Formula & Space group & System & Method & Result \\
\hline
double perovskite Sr₂ZnMoO₆ & I4/m & - & DFT (r2SCAN) & lattice thermal conductivity in its best direction at 300 K by the Boltzmann equation in r2SCAN 1.94 W/(m K) \\
ScB₃O₆ & Ibam & temperature: 300 & DFT (r2SCAN) & lattice thermal conductivity in its best direction at 300 K by the Boltzmann equation in r2SCAN 9.55 W/(m K); mean lattice thermal conductivity with one isotope of each element at 300 K by the Boltzmann equation in r2SCAN 7.18 W/(m K); share of the heat-carrying phonons' scattering that is by four-phonon collisions at 300 K by the Boltzmann equation in r2SCAN 8.0 %; free path beyond which half of the heat is carried at 300 K by the Boltzmann equation in r2SCAN 14.2 nm; lattice thermal conductivity along a at 300 K by the Boltzmann equation in r2SCAN 5.89 W/(m K); lattice thermal conductivity along b at 300 K by the Boltzmann equation in r2SCAN 5.65 W/(m K) \\
Ca₂Ti₃O₈ & C2/m & - & DFT (r2SCAN) & lattice thermal conductivity in its best direction at 300 K by the Boltzmann equation in r2SCAN 3.66 W/(m K) \\
Ga₂AlN₃ & Imm2 & - & DFT (r2SCAN) & lattice thermal conductivity in its best direction at 300 K by the Boltzmann equation in r2SCAN 149.66 W/(m K) \\
RuSn & P213 & - & DFT (r2SCAN) & lattice thermal conductivity in its best direction at 300 K by the Boltzmann equation in r2SCAN 5.02 W/(m K); rise in the lattice thermal conductivity in r2SCAN at 300 K with one isotope of each element 2.8 % \\
ordered Mg₀.₅Hg₀.₅Se & I4̄2d & temperature: 300 & r2SCAN+rVV10 & lattice thermal conductivity in its best direction at 300 K by the Boltzmann equation in r2SCAN 0.68 W/(m K); mean lattice thermal conductivity with one isotope of each element at 300 K by the Boltzmann equation in r2SCAN 0.64 W/(m K); share of the heat-carrying phonons' scattering that is by four-phonon collisions at 300 K by the Boltzmann equation in r2SCAN 40.0 %; free path beyond which half of the heat is carried at 300 K by the Boltzmann equation in r2SCAN 7.3 nm; lattice thermal conductivity along a at 300 K by the Boltzmann equation in r2SCAN 0.60 W/(m K); lattice thermal conductivity along b at 300 K by the Boltzmann equation in r2SCAN 0.60 W/(m K) \\
Zn₃InAlO₆ & R3m & - & DFT (r2SCAN) & lattice thermal conductivity in its best direction at 300 K by the Boltzmann equation in r2SCAN 30.56 W/(m K) \\
LiMgAlH₆ & P321 & - & r2SCAN+rVV10 & lattice thermal conductivity in its best direction at 300 K by the Boltzmann equation in r2SCAN 12.43 W/(m K) \\
ZnAlSbTe & R3m & - & DFT (r2SCAN) & lattice thermal conductivity in its best direction at 300 K by the Boltzmann equation in r2SCAN 16.11 W/(m K) \\
Mg2HgZnSe4 & I-42m & - & DFT (r2SCAN) & lattice thermal conductivity in its best direction at 300 K by the Boltzmann equation in r2SCAN 2.73 W/(m K) \\
AgCd2AlS4 & I-42m & - & DFT (r2SCAN) & lattice thermal conductivity in its best direction at 300 K by the Boltzmann equation in r2SCAN 2.29 W/(m K) \\
ordered Mg₀.₇₅Zn₀.₂₅S & I4̄2m & - & DFT (r2SCAN) & lattice thermal conductivity in its best direction at 300 K by the Boltzmann equation in r2SCAN 16.63 W/(m K) \\
In4Sb3P & P-43m & - & r2SCAN+rVV10 & lattice thermal conductivity in its best direction at 300 K by the Boltzmann equation in r2SCAN 10.31 W/(m K) \\
In₂Se₂S & P6₁ & temperature: 300 & DFT (r2SCAN) & lattice thermal conductivity in its best direction at 300 K by the Boltzmann equation in r2SCAN 1.39 W/(m K); mean lattice thermal conductivity with one isotope of each element at 300 K by the Boltzmann equation in r2SCAN 1.32 W/(m K); share of the heat-carrying phonons' scattering that is by four-phonon collisions at 300 K by the Boltzmann equation in r2SCAN 10.2 %; free path beyond which half of the heat is carried at 300 K by the Boltzmann equation in r2SCAN 67.4 nm; lattice thermal conductivity along a at 300 K by the Boltzmann equation in r2SCAN 1.27 W/(m K); lattice thermal conductivity along b at 300 K by the Boltzmann equation in r2SCAN 1.27 W/(m K) \\
Cd₄BeSe₅ & I4̄ & - & DFT (r2SCAN) & lattice thermal conductivity in its best direction at 300 K by the Boltzmann equation in r2SCAN 4.51 W/(m K) \\
HgCdTe2 & R3m & - & r2SCAN+rVV10 & lattice thermal conductivity in its best direction at 300 K by the Boltzmann equation in r2SCAN 1.18 W/(m K) \\
Bi₃W₂SbO₁₂ & P1 & - & DFT (r2SCAN) & lattice thermal conductivity in its best direction at 300 K by the Boltzmann equation in r2SCAN 1.64 W/(m K) \\
Sr₃Si₂As₄ & C2/c & - & DFT (r2SCAN) & lattice thermal conductivity in its best direction at 300 K by the Boltzmann equation in r2SCAN 3.83 W/(m K); rise in the lattice thermal conductivity in r2SCAN at 300 K with one isotope of each element 0.5 % \\
SrTiGeO5 & P21/c & - & DFT (r2SCAN) & lattice thermal conductivity in its best direction at 300 K by the Boltzmann equation in r2SCAN 5.02 W/(m K) \\
FeB₂ & Pnma & - & DFT (r2SCAN) & lattice thermal conductivity in its best direction at 300 K by the Boltzmann equation in r2SCAN 57.00 W/(m K) \\
hexagonal antiperovskite Ba₃BiN & - & - & DFT (r2SCAN) & lattice thermal conductivity in its best direction at 300 K by the Boltzmann equation in r2SCAN 2.39 W/(m K) \\
ullmannite-type IrSbSe & P2₁3 & - & r2SCAN+rVV10 & lattice thermal conductivity in its best direction at 300 K by the Boltzmann equation in r2SCAN 18.06 W/(m K); rise in the lattice thermal conductivity in r2SCAN with dispersion forces at 300 K with one isotope of each element 2.2 % \\
BaB₂S₄ & Cc & - & DFT (r2SCAN) & lattice thermal conductivity in its best direction at 300 K by the Boltzmann equation in r2SCAN 2.64 W/(m K) \\
ZnBeS2 & I-42d & - & DFT (r2SCAN) & lattice thermal conductivity in its best direction at 300 K by the Boltzmann equation in r2SCAN 21.27 W/(m K) \\